SiH4 adsorbed on Ru/Si-terminated CsCl-type RuSi(110) precovered with 14.4 F per nm², 0.97 nm² cell by rev-vdW-DF2 (remark: the surface itself rearranges; an adsorbed state may be short-lived; only a state on top of the layer, and a chemisorbed one may have been missed; it may split as it lands; the layer has a lower arrangement that the search missed; may include a further rebuilding of the surface; the layer is metastable) => Si-H bond length of the adsorbed species 1.49 Å
SiH4 adsorbed on Si-terminated MnP-type RhSi(011) (axes b < a < c) precovered with 8.8 Cl per nm², 1.58 nm² cell by rev-vdW-DF2 => Si-H bond length of the adsorbed species 1.49 Å
SiH3Cl adsorbed on the Si-terminated Mo3Si(110) surface pre-covered by 7.4 Br nm⁻², lateral cell area: 1.35 nm² by rev-vdW-DF2 => Si-H bond length of the adsorbed species 1.49 Å, Si-Cl bond length of the adsorbed species 2.08 Å